DFT results

Calculations on CaIr2O6 (space group P-31m, no. 162) with r2SCAN meta-GGA yield a density of electronic states g(E) within roughly 0.2 eV on either side of the Fermi level of 0.523 states/eV per atom, a spin polarization near the Fermi level of -82.39 % and a largest local magnetic moment (spin contribution) of 0.918 Bohr magnetons.
With DFT (PBEsol), we obtain for TeTi5 (space group Cmmm, no. 65) a density of electronic states g(E) within roughly 0.2 eV on either side of the Fermi level of 1.331 states/eV per atom, a Voigt–Reuss–Hill shear modulus of 33.89 GPa, an E_VRH of 92.87 GPa, a Voigt-Reuss-Hill Poisson ratio ν_VRH of 0.370, a longitudinal acoustic velocity (polycrystalline average) of 5.260 km s⁻¹ and a polycrystalline transverse sound velocity of 2.388 km s⁻¹.
Calculations on CuPd2Ta(100) (space group I4/mmm, no. 139) (film thickness 7.7 Å) with DFT-LDA yield a density of electronic states g(E) within roughly 0.2 eV on either side of the Fermi level of 0.773 states/eV per atom.
With HSE06 hybrid DFT, we obtain for the (100) surface of Ag7Cu2 (space group P-1) (14.4 Å film) (remark: doubtful: a label or description may not fit the structure that was computed) a density of electronic states g(E) within roughly 0.2 eV on either side of the Fermi level of 0.219 states/eV per atom.
With DFT (PBEsol), we obtain for As2BaNbRh(100) (space group I-4m2, no. 119) (film thickness 6.1 Å) a density of electronic states g(E) within roughly 0.2 eV on either side of the Fermi level of 0.620 states/eV per atom.
Calculations on CoRu2(0001) (space group P-3m1, no. 164) (film thickness 6.3 Å) with optB88-vdW yield a density of electronic states g(E) within roughly 0.2 eV on either side of the Fermi level of 1.224 states/eV per atom, a spin polarization near the Fermi level of -13.49 % and a largest local magnetic moment (spin contribution) of 0.662 Bohr magnetons.
With DFT (PBEsol), we obtain for AuBaGeIn2 (space group I4mm, no. 107) a density of electronic states g(E) within roughly 0.2 eV on either side of the Fermi level of 0.329 states/eV per atom.
With DFT (PBEsol), we obtain for MoRuV(100) (space group P4/nmm, no. 129) (film thickness 12.1 Å) a density of electronic states g(E) within roughly 0.2 eV on either side of the Fermi level of 0.935 states/eV per atom.